Relaxed structures from a DFT study of the reaction O-H* + SiH2(NEt2)2 → O-SiH2(NEt2)* + HNEt2 (first ligand exchange) on hydroxylated monoclinic ZrO2(-111), with 2.3 terminal OH, 2.3 bridging OH and 2.3 H2O per nm²

They can include metastable forms and reference structures, such as a clean host or a free molecule. Learned potentials proposed many of the starting structures, and made any amorphous part.

A slab (C4H35NO84SiZr36), relaxed in r2SCAN+rVV10 with the first 54 atoms held:
161
Lattice="11.9703 0 0 -4.9808 11.1149 0 0 0 30" pbc="T T F"
H 5.86 0.413 6.001
H 0.212 4.119 6
H 6.529 7.819 6
H 2.756 1.686 6.136
H 9.077 5.382 6.142
H 3.428 9.094 6.138
O 3.111 2.58 6.241
H 2.304 3.185 6.204
O -2.541 6.278 6.242
H 8.622 6.88 6.203
O 3.781 9.988 6.242
H 2.974 10.592 6.203
O 6.649 0.411 6.551
O 0.999 4.117 6.552
O 7.317 7.815 6.551
H 7.423 2.475 6.791
H 1.771 6.178 6.793
H -3.879 9.885 6.791
O 7.936 3.178 7.227
O 2.284 6.882 7.227
O -3.366 10.587 7.227
O 10.723 0.509 7.805
O 5.073 4.215 7.805
O -0.578 7.92 7.805
O 4.259 0.51 7.94
O -1.391 4.214 7.941
O 4.928 7.92 7.941
Zr 9.599 2.321 8.351
Zr 3.822 2.596 8.441
Zr 3.948 6.026 8.35
Zr -1.828 6.301 8.441
Zr -1.702 9.731 8.35
Zr 4.492 10.006 8.441
O 8.315 0.715 8.514
O 2.665 4.42 8.515
O -2.986 8.125 8.513
Zr 6.312 0.16 8.611
O 1.773 2 8.566
Zr 0.662 3.865 8.612
O 8.094 5.705 8.568
Zr 6.982 7.569 8.611
O 2.442 9.41 8.565
Zr 0.514 0.441 8.912
Zr 6.833 4.146 8.912
Zr 1.183 7.851 8.912
O 5.869 2.146 9.228
O 0.219 5.851 9.228
O 6.539 9.556 9.228
O -0.573 2.288 9.497
O 5.747 5.994 9.497
O 0.096 9.698 9.497
O 8.567 3.174 9.825
O 2.917 6.88 9.825
O -2.733 10.584 9.825
O 3.774 2.898 10.493
O -1.877 6.605 10.492
O 4.444 10.305 10.492
O 6.677 0.192 10.881
O 1.027 3.912 10.879
O 7.34 7.614 10.88
O 0.218 0.331 11.049
O 0.892 7.743 11.047
O 6.539 4.045 11.05
Zr 5.515 2.043 11.4
Zr -0.134 5.752 11.398
Zr 6.19 9.45 11.398
O -1.408 4.167 11.635
O 4.916 7.862 11.643
O 4.251 0.457 11.66
Zr -0.254 2.344 11.651
Zr 6.056 6.063 11.689
Zr 0.412 9.752 11.663
Zr 8.586 3.562 11.831
O -1.567 9.149 11.83
Zr -2.714 10.965 11.844
O 9.741 1.728 11.856
O 4.09 5.443 11.857
Zr 2.944 7.262 11.852
Zr 8.472 0.139 12.073
Zr 2.822 3.855 12.075
Zr -2.833 7.569 12.076
O 1.802 1.86 12.432
O 8.097 5.577 12.431
O 2.454 9.258 12.453
O 7.31 1.998 12.603
O 1.667 5.713 12.624
O -3.994 9.404 12.614
O 4.576 3.007 12.984
O -1.079 6.721 12.979
O 5.213 10.346 12.996
O -0.223 2.752 13.653
O 6.071 6.452 13.745
O 0.413 10.083 13.698
O 8.898 3.633 13.968
O 3.295 7.322 14.044
O -2.372 11.009 13.994
O 8.112 0.045 14.22
O 2.479 3.748 14.226
O -3.186 7.463 14.236
Zr 1.5 1.75 14.565
Zr 7.83 5.455 14.557
Zr 2.175 9.166 14.595
O 0.201 0.208 14.699
Zr 7.658 2.025 14.83
O 5.654 1.45 14.928
O 0.015 5.178 14.905
Zr 2.024 5.716 14.863
Zr -3.617 9.459 14.871
Zr 4.517 3.29 15.033
O 6.569 3.874 14.957
Zr -1.132 7.004 15.021
O 0.947 7.584 15.003
Zr 5.195 10.748 15.024
Zr -1.278 3.602 15.112
O 6.376 8.905 15.186
Zr -0.609 10.978 15.172
Zr 5.031 7.306 15.289
O 9.695 1.717 15.484
O -1.557 9.037 15.532
O 4.063 5.374 15.615
O 3.257 1.688 15.664
O -2.381 5.386 15.677
O 3.929 9.15 15.704
O 0.351 2.695 16.245
O 6.857 6.344 16.241
O 1.081 10.152 16.277
H 0.865 3.421 16.664
H 1.597 10.89 16.661
O 7.323 1.609 16.891
O 1.586 5.196 16.881
O -3.652 10.084 16.864
H 11.228 1.074 17.033
O 11.019 0.132 17.155
H 5.985 2.453 17.242
H 6.946 10.812 17.209
O 5.163 3.043 17.253
H 0.315 6.244 17.261
O -0.443 6.902 17.258
H 8.113 1.616 17.439
H 2.365 5.156 17.441
H -0.021 7.764 17.377
H -2.958 9.767 17.447
H 5.487 3.881 17.609
H 2.508 7.746 17.611
Si 6.665 6.414 17.834
H 6.332 9.048 17.903
N 5.175 7.333 17.99
H 4.628 9.362 18.092
H 3.915 5.709 18.269
C 5.44 8.724 18.438
H 6.454 5.072 18.453
H 7.799 7.079 18.516
C 2.772 7.508 18.644
C 4.055 6.698 18.714
H 1.952 6.943 19.089
H 2.863 8.451 19.183
H 4.32 6.528 19.765
C 5.661 8.889 19.933
H 5.94 9.924 20.135
H 6.47 8.248 20.294
H 4.766 8.668 20.516

A slab (C4H35NO84SiZr36), relaxed in r2SCAN+rVV10 with the first 54 atoms held:
161
Lattice="11.9703 0 0 -4.9808 11.1149 0 0 0 30" pbc="T T F"
H 5.86 0.413 6.001
H 0.212 4.119 6
H 6.529 7.819 6
H 2.756 1.686 6.136
H 9.077 5.382 6.142
H 3.428 9.094 6.138
O 3.111 2.58 6.241
H 2.304 3.185 6.204
O -2.541 6.278 6.242
H 8.622 6.88 6.203
O 3.781 9.988 6.242
H 2.974 10.592 6.203
O 6.649 0.411 6.551
O 0.999 4.117 6.552
O 7.317 7.815 6.551
H 7.423 2.475 6.791
H 1.771 6.178 6.792
H -3.879 9.885 6.791
O 7.936 3.178 7.227
O 2.284 6.882 7.227
O -3.366 10.587 7.227
O 10.723 0.509 7.805
O 5.073 4.215 7.805
O -0.578 7.92 7.805
O 4.259 0.51 7.94
O -1.391 4.214 7.941
O 4.928 7.92 7.941
Zr 9.599 2.321 8.351
Zr 3.822 2.596 8.441
Zr 3.948 6.026 8.35
Zr -1.828 6.301 8.441
Zr -1.702 9.731 8.35
Zr 4.492 10.006 8.441
O 8.315 0.715 8.514
O 2.665 4.42 8.515
O -2.986 8.125 8.513
Zr 6.312 0.16 8.612
O 1.773 2 8.566
Zr 0.662 3.864 8.612
O 8.094 5.704 8.568
Zr 6.982 7.569 8.612
O 2.442 9.41 8.565
Zr 0.514 0.441 8.912
Zr 6.834 4.146 8.912
Zr 1.183 7.85 8.912
O 5.869 2.146 9.228
O 0.219 5.851 9.228
O 6.539 9.556 9.228
O -0.573 2.288 9.497
O 5.747 5.994 9.497
O 0.096 9.698 9.497
O 8.567 3.174 9.825
O 2.917 6.88 9.825
O -2.733 10.584 9.825
O 3.781 2.9 10.505
O -1.878 6.596 10.484
O 4.438 10.309 10.49
O 6.676 0.213 10.883
O 1.026 3.9 10.885
O 7.343 7.609 10.873
O 0.22 0.341 11.049
O 0.885 7.739 11.046
O 6.541 4.033 11.05
Zr 5.518 2.046 11.408
Zr -0.13 5.742 11.395
Zr 6.183 9.455 11.393
O 4.249 0.46 11.636
Zr -0.261 2.351 11.694
O -1.405 4.158 11.655
Zr 6.064 6.047 11.652
O 4.918 7.864 11.65
Zr 0.412 9.757 11.654
O 9.727 1.738 11.848
O 4.089 5.428 11.839
Zr 2.939 7.252 11.839
O -1.557 9.147 11.849
Zr -2.712 10.977 11.838
Zr 8.594 3.556 11.851
Zr 8.465 0.151 12.08
Zr 2.819 3.848 12.09
Zr -2.829 7.562 12.057
O 1.792 1.864 12.442
O 8.11 5.561 12.436
O 2.456 9.263 12.421
O 7.307 2.009 12.648
O 1.661 5.693 12.608
O -3.989 9.421 12.593
O 4.578 2.973 13.032
O -1.093 6.681 12.968
O 5.224 10.411 12.97
O -0.251 2.698 13.723
O 6.068 6.39 13.675
O 0.439 10.163 13.682
O 8.917 3.637 14.043
O 3.274 7.308 13.987
O -2.367 11.031 13.99
O 8.083 0.019 14.238
O 2.464 3.749 14.245
O -3.183 7.475 14.194
Zr 1.501 1.758 14.58
Zr 7.823 5.481 14.575
Zr 2.187 9.138 14.553
O 0.9 7.582 14.8
Zr -3.632 9.447 14.831
O 0.259 0.173 14.925
Zr 7.701 2.027 14.874
Zr 2.016 5.725 14.856
O 6.332 8.875 14.904
O 6.565 3.907 15.003
O 0.011 5.167 15.023
Zr -1.137 7.032 15.002
Zr 5.18 10.704 15.01
O 5.719 1.458 15.124
Zr 4.545 3.321 15.068
Zr 5.062 7.295 15.147
Zr -0.598 10.982 15.166
Zr -1.285 3.596 15.266
O 9.736 1.602 15.428
O 4.077 5.367 15.509
O -1.595 9.109 15.534
O 3.283 1.69 15.683
O -2.4 5.486 15.682
O 3.927 9.079 15.691
O 6.781 6.527 16.222
O 0.456 2.675 16.268
O 1.032 9.926 16.254
H 7.279 7.283 16.599
H 0.938 3.334 16.788
O 1.71 5.678 16.938
O -3.991 9.086 16.891
H 1.555 10.447 16.872
O 7.561 2.076 17.001
H 0.42 6.575 17.238
O -0.401 7.167 17.191
H -0.051 8.072 17.195
O 5.88 10.684 17.229
H 6.685 10.086 17.259
H 11.201 0.465 17.363
H 9.014 2.857 17.407
O 9.803 3.47 17.408
H -3.191 9.057 17.424
H 2.477 5.778 17.508
H 9.454 4.358 17.568
H 6.514 4.783 17.603
H 4.34 5.974 17.633
N 5.077 3.268 17.744
H 5.451 0.714 17.776
Si 6.259 1.958 17.943
H 3.368 2.083 17.917
H 3.089 3.781 18.186
C 5.737 4.49 18.309
C 3.78 2.962 18.411
C 4.841 5.689 18.557
H 5.46 6.526 18.883
H 6.229 4.237 19.26
H 4.092 5.509 19.331
H 6.732 1.976 19.354
C 3.833 2.729 19.917
H 4.395 1.828 20.167
H 2.817 2.601 20.295
H 4.285 3.563 20.456

A slab (C4H35NO84SiZr36), relaxed in r2SCAN+rVV10 with the first 54 atoms held:
161
Lattice="11.9703 0 0 -4.9808 11.1149 0 0 0 30" pbc="T T F"
H 5.86 0.413 6.001
H 0.212 4.119 6
H 6.529 7.819 6
H 2.756 1.686 6.136
H 9.077 5.382 6.142
H 3.428 9.094 6.138
O 3.111 2.58 6.241
H 2.304 3.185 6.204
O -2.541 6.278 6.242
H 8.622 6.88 6.203
O 3.781 9.988 6.242
H 2.974 10.592 6.203
O 6.649 0.411 6.551
O 0.999 4.117 6.552
O 7.317 7.815 6.551
H 7.423 2.475 6.791
H 1.771 6.178 6.793
H -3.879 9.885 6.791
O 7.936 3.178 7.227
O 2.284 6.882 7.227
O -3.366 10.587 7.227
O 10.723 0.509 7.805
O 5.073 4.215 7.805
O -0.578 7.92 7.805
O 4.259 0.51 7.94
O -1.391 4.214 7.941
O 4.928 7.92 7.941
Zr 9.599 2.321 8.351
Zr 3.822 2.596 8.441
Zr 3.948 6.026 8.35
Zr -1.828 6.301 8.441
Zr -1.702 9.731 8.35
Zr 4.492 10.006 8.441
O 8.315 0.715 8.514
O 2.665 4.42 8.515
O -2.986 8.125 8.513
Zr 6.312 0.16 8.611
O 1.773 2 8.566
Zr 0.662 3.865 8.612
O 8.094 5.705 8.568
Zr 6.982 7.569 8.611
O 2.442 9.41 8.565
Zr 0.514 0.441 8.912
Zr 6.833 4.146 8.912
Zr 1.183 7.851 8.912
O 5.869 2.146 9.228
O 0.219 5.851 9.228
O 6.539 9.556 9.228
O -0.573 2.288 9.497
O 5.747 5.994 9.497
O 0.096 9.698 9.497
O 8.567 3.174 9.825
O 2.917 6.88 9.825
O -2.733 10.584 9.825
O 3.777 2.895 10.498
O -1.879 6.603 10.491
O 4.44 10.312 10.492
O 6.678 0.207 10.881
O 1.025 3.9 10.88
O 7.345 7.61 10.876
O 0.22 0.339 11.048
O 0.889 7.743 11.046
O 6.542 4.036 11.052
Zr 5.521 2.04 11.401
Zr -0.136 5.748 11.398
Zr 6.186 9.454 11.397
O 4.248 0.457 11.642
O 4.917 7.863 11.642
Zr -0.258 2.347 11.675
O -1.404 4.163 11.656
Zr 6.065 6.051 11.659
Zr 0.412 9.756 11.653
Zr 8.591 3.56 11.85
O 4.091 5.428 11.848
Zr 2.941 7.255 11.84
O -1.56 9.15 11.848
Zr -2.715 10.972 11.845
O 9.733 1.739 11.85
Zr 8.472 0.148 12.083
Zr 2.818 3.844 12.078
Zr -2.833 7.568 12.075
O 8.11 5.569 12.447
O 2.457 9.266 12.434
O 1.786 1.861 12.451
O 7.311 2.003 12.636
O 1.658 5.696 12.605
O -3.99 9.418 12.603
O 4.568 2.956 13.008
O -1.085 6.708 12.978
O 5.226 10.4 12.977
O -0.247 2.71 13.704
O 6.071 6.418 13.683
O 0.437 10.145 13.683
O 8.911 3.628 14.021
O 3.266 7.308 13.982
O -2.379 11.033 14.006
O 2.473 3.749 14.233
O -3.182 7.475 14.229
O 8.099 0.036 14.252
Zr 1.5 1.764 14.599
Zr 7.817 5.478 14.59
Zr 2.182 9.145 14.564
Zr 2.023 5.728 14.846
O 0.248 0.194 14.933
Zr 7.693 2.038 14.865
O 6.547 3.907 14.923
O 0.917 7.593 14.897
Zr -3.633 9.452 14.879
Zr 4.535 3.331 15.036
O 0.011 5.18 14.963
Zr -1.136 7.019 15.017
O 6.342 8.88 14.951
Zr 5.192 10.71 15.027
O 5.727 1.451 15.099
Zr -1.27 3.598 15.202
Zr 5.054 7.29 15.167
Zr -0.598 10.986 15.153
O 9.741 1.636 15.465
O 4.068 5.385 15.523
O -1.566 9.1 15.545
O 3.279 1.695 15.714
O -2.388 5.436 15.673
O 3.911 9.07 15.676
O 0.456 2.769 16.262
O 6.744 6.468 16.252
O 1.042 10.044 16.299
H 0.955 3.506 16.662
H 7.253 7.171 16.692
H 1.597 10.671 16.778
O 1.695 5.45 16.916
O -3.932 9.237 16.941
O 7.621 2.253 17.007
O -0.395 7.06 17.228
O 5.72 10.543 17.201
H 6.076 2.872 17.285
O 5.123 3.177 17.288
H 0.393 6.438 17.265
H -0.009 7.948 17.267
H 9.924 3.483 17.387
H 2.505 5.454 17.436
H -3.111 9.184 17.44
H 6.636 10.207 17.363
H 4.61 2.433 17.623
H 10.411 0.174 17.783
Si 8.793 2.71 18.015
H -0.371 1.949 18.547
N 9.607 1.409 18.846
H 3.788 9.846 18.843
H 8.191 3.645 19.004
C 10.947 1.714 19.395
H 7.682 0.868 19.468
C 8.717 0.687 19.78
H 11.34 0.798 19.849
C 3.976 10.299 19.817
H -1.257 3.803 19.947
H 5.004 10.063 20.098
C -0.974 2.854 20.407
H 3.316 9.837 20.554
H 8.807 1.108 20.789
H 0.04 2.964 20.796
H 10.332 2.678 21.254
